First-principles data

Compound, Space group, System, Theory, Remark, Result
A15 PdV3, Pm-3n, "Pd-site Nb (Nb_{Pd}), 1 in 8", r2SCAN, -, electronic DOS in a window of about ±0.4 eV centered on the Fermi energy 1.161 states/eV per atom
Ni7Ge4, P-6m2, -, MVS, -, electronic DOS in a window of about ±0.4 eV centered on the Fermi energy 0.531 states/eV per atom
Pt3Rh, Pm-3m, -, PBEsol, -, electronic DOS in a window of about ±0.4 eV centered on the Fermi energy 1.569 states/eV per atom
Al7Mg2Ca3, C2/m, "Al-site Ga (Ga_{Al}) (6-fold site), 1 in 21", PBEsol, -, electronic DOS in a window of about ±0.4 eV centered on the Fermi energy 0.425 states/eV per atom
Al2Zr3, P4_2/mnm, -, HSE06, -, electronic DOS in a window of about ±0.4 eV centered on the Fermi energy 0.754 states/eV per atom
CuZr4N2, P2_1/m, -, N12, -, electronic DOS in a window of about ±0.4 eV centered on the Fermi energy 0.529 states/eV per atom
Ba2SrAg6, P6/mmm, "Pb substituting for Ag, 5.56% Pb", PBEsol, -, electronic DOS in a window of about ±0.4 eV centered on the Fermi energy 0.445 states/eV per atom
Ga2Ru2Sc, P4/mbm, "Ga-site Cd (Cd_{Ga}), 1 in 12", r²SCAN+D3(BJ)-ATM, -, electronic DOS in a window of about ±0.4 eV centered on the Fermi energy 0.383 states/eV per atom
Bi3Mg4, I-43d, "Mg-site Ag (Ag_{Mg}), 12.5% Ag", HSE06, -, electronic DOS in a window of about ±0.4 eV centered on the Fermi energy 0.435 states/eV per atom
Co2Si, Pnma, "Cu substituting for Si, 1 in 8", HSE06, "doubtful: the cells may be in different spin or electronic states, so their differences needn't come from the stated change", electronic DOS in a window of about ±0.4 eV centered on the Fermi energy 0.197 states/eV per atom; near-EF spin polarization 17.58 %; net magnetic moment of the simulation cell (spin only) 20.99 Bohr magnetons; largest on-site spin moment 1.719 Bohr magnetons
PtRh2Mg, P4/mmm, "Mg-site Pb (Pb_{Mg}), 1 in 8", r2SCAN, -, electronic DOS in a window of about ±0.4 eV centered on the Fermi energy 0.809 states/eV per atom
A15 PtV3, -, "Pt-site Cr (Cr_{Pt}), 1 in 8", PBEsol, -, electronic DOS in a window of about ±0.4 eV centered on the Fermi energy 1.086 states/eV per atom
Pt3NiCu4, Amm2, "neutral Cu vacancy (next to 7 Cu, 1 Ni and 4 Pt), 32-atom cell", r2SCAN, -, electronic DOS in a window of about ±0.4 eV centered on the Fermi energy 0.800 states/eV per atom; near-EF spin polarization -32.15 %; net magnetic moment of the simulation cell (spin only) 3.757 Bohr magnetons; largest on-site spin moment 0.766 Bohr magnetons
CoPtGeSi, Pmc21, "Ni substituting for Co, 1 in 8", PBEsol, -, electronic DOS in a window of about ±0.4 eV centered on the Fermi energy 0.286 states/eV per atom
AlBa2, I4/mmm, "Al-site Hg (Hg_{Al}), 1 in 9", PBEsol, -, electronic DOS in a window of about ±0.4 eV centered on the Fermi energy 0.879 states/eV per atom
PdPt3CaB, P6/mmm, -, r2SCAN, -, electronic DOS in a window of about ±0.4 eV centered on the Fermi energy 0.407 states/eV per atom
InIr4Ca2Ge3, P-4m2, -, r2SCAN, -, electronic DOS in a window of about ±0.4 eV centered on the Fermi energy 0.402 states/eV per atom
ZnPt9Sc2, P4/mmm, "neutral Pt monovacancy (V_{Pt}) (site 2 of 4), 24-atom cell", LDA, -, electronic DOS in a window of about ±0.4 eV centered on the Fermi energy 0.671 states/eV per atom
CaPd2Zn2, I4/mmm, "neutral B interstitial, 30-atom cell", r2SCAN, -, electronic DOS in a window of about ±0.4 eV centered on the Fermi energy 0.348 states/eV per atom
Pt3PdSi4, Pm, -, r2SCAN, -, electronic DOS in a window of about ±0.4 eV centered on the Fermi energy 0.242 states/eV per atom; Hill shear modulus 75.93 GPa; E_VRH 200.1 GPa; mixing energy relative to PtSi and PdSi in the Pnma structure -7.703 meV atom⁻¹; Poisson's ratio from the Hill-averaged bulk and shear moduli 0.318; longitudinal wave velocity of the polycrystalline aggregate 5.055 km s⁻¹
Ga3CoSc, Pm-3m, "Ga-site Li (Li_{Ga}) (14-fold site), 1 in 18", PBEsol, -, electronic DOS in a window of about ±0.4 eV centered on the Fermi energy 0.497 states/eV per atom
Ti4N, Pm-3m, "F substituting for N, 25% F", optB88-vdW, -, electronic DOS in a window of about ±0.4 eV centered on the Fermi energy 0.962 states/eV per atom
Au2Ca, Imma, -, PBEsol, -, electronic DOS in a window of about ±0.4 eV centered on the Fermi energy 0.334 states/eV per atom
PtHf6Ge2, P31m, "Pt-site Ag (Ag_{Pt}), 1 in 6", mBEEF, -, electronic DOS in a window of about ±0.4 eV centered on the Fermi energy 0.861 states/eV per atom